C28H20N2O4 (space group P-1) was studied in r2SCAN+rVV10, where its volume equals 9.8 Å³ per atom.